First-principles data

| Crystal | Case | Method | Remark | Result |
|---|---|---|---|---|
| bare Co(0001) | reaction HfI4 → HfI3* + I*, 0.84 nm² cell, gas at 10 Pa | transition-state theory on rev-vdW-DF2//r2SCAN+rVV10 | this method missed its lab check on sticking probabilities; the product can fall back, so it assumes a further step that takes 1 s | log10 of the net rate per site in s⁻¹ at 150 °C, for this reaction in the absence of competing ones -1.3; log10 of the net rate per site in s⁻¹ at 250 °C, for this reaction in the absence of competing ones -1.1; log10 of the net rate per site in s⁻¹ at 350 °C, for this reaction in the absence of competing ones -0.9; log10 of the net rate per site in s⁻¹ at 450 °C, for this reaction in the absence of competing ones -0.8 |
| the reaction N2H4* + Cl* → NH2NH* + HCl* on Rh(111) precovered with 6.0 Cl per nm² | 1.01 nm² cell | harmonic transition-state theory on RPBE//rev-vdW-DF2 | - | log10 of the site-normalized forward rate constant in s⁻¹ at unit coverages, 200 °C -1.1; log10 of the site-normalized forward rate constant in s⁻¹ at unit coverages, 300 °C 1.4; log10 of the site-normalized forward rate constant in s⁻¹ at unit coverages, 400 °C 3.2; log10 of the reverse reaction rate per site in s⁻¹ at unit coverages and 300 °C 6.9 |
| gas-phase ion-pair formation e⁻ + AlBr3(PMe3) → AlBr3⁻ + PMe3⁺ + e⁻ | - | ωB97M-V//ωB97X-D3(BJ) | not checked against measurements | 0 K thermochemical limit for the reaction 7.91 eV |
| reaction IrCl(CO)3(g) + 1/4 N2H4(g) → Ir(s) + 3 CO(g) + 1/4 N2(g) + HCl(g) | - | rev-vdW-DF2 | this method missed its lab check, putting depositions too far uphill | electronic reaction energy ΔEr 1.88 eV; ΔG_rxn (200 °C, each gas at 1 bar) -0.32 eV; ΔG_rxn (300 °C, each gas at 1 bar) -0.72 eV; ΔG_rxn (400 °C, each gas at 1 bar) -1.12 eV |